{"formula": "orthorhombic IrPt2Al3", "sg": "Cmmm", "case": "on the lattice of IrCu2Al3", "xc": "DFT (LDA)", "average DOS within approximately ±0.2 eV of the Fermi level [states/eV per atom]": 0.448}
{"formula": "Sb4AlNAs4", "sg": "I-4", "xc": "AM05", "average DOS within approximately ±0.2 eV of the Fermi level [states/eV per atom]": 0.194}
{"formula": "Zr2AuGa", "sg": "Cmmm", "xc": "rev-vdW-DF2", "average DOS within approximately ±0.2 eV of the Fermi level [states/eV per atom]": 0.807, "avg. Fermi velocity vF [10⁵ m/s]": 4.411}
{"formula": "monoclinic ordered SnTe0.75Se0.25", "sg": "C2", "xc": "DFT (PBEsol)", "average DOS within approximately ±0.2 eV of the Fermi level [states/eV per atom]": 0.467}
{"formula": "tetragonal SrMgZn", "sg": "P4/nmm", "xc": "HISS", "average DOS within approximately ±0.2 eV of the Fermi level [states/eV per atom]": 0.493}
{"formula": "rhombohedral W2NiAl3", "sg": "R-3m", "xc": "WC", "average DOS within approximately ±0.2 eV of the Fermi level [states/eV per atom]": 0.415}
{"formula": "BaEu4Ca", "sg": "P4/mmm", "xc": "LDA (VWN)", "average DOS within approximately ±0.2 eV of the Fermi level [states/eV per atom]": 1.590, "spin polarization near the Fermi level [%]": 34.60, "maximum spin magnetic moment on a single atom [Bohr magnetons]": 6.946}
{"formula": "CaLa2Se3", "sg": "P-3m1", "case": "on the lattice of BaLa2Se3", "xc": "WC", "average DOS within approximately ±0.2 eV of the Fermi level [states/eV per atom]": 0.503}
{"formula": "orthorhombic CuAl", "sg": "Pnma", "case": "on the lattice of AuAl", "xc": "hybrid DFT (HSE06)", "average DOS within approximately ±0.2 eV of the Fermi level [states/eV per atom]": 0.288}
{"formula": "tetragonal TiZr2Si2", "sg": "P4/mbm", "case": "on the lattice of TiTa2Si2", "xc": "DFT (PBEsol)", "average DOS within approximately ±0.2 eV of the Fermi level [states/eV per atom]": 0.855}
{"formula": "PtCu3", "sg": "Pm-3m", "xc": "revTPSS", "average DOS within approximately ±0.2 eV of the Fermi level [states/eV per atom]": 0.485, "avg. Fermi velocity vF [10⁵ m/s]": 5.574}
{"formula": "orthorhombic InWO4", "sg": "Cmmm", "xc": "DFT (PBEsol)", "average DOS within approximately ±0.2 eV of the Fermi level [states/eV per atom]": 0.216, "GH [GPa]": 79.39, "Young's modulus (Voigt–Reuss–Hill average) [GPa]": 210.3, "polycrystalline Poisson's ratio ν (Hill average)": 0.325, "polycrystalline P-wave velocity [km/s]": 6.069, "S-wave velocity of the polycrystalline material [km/s]": 3.093}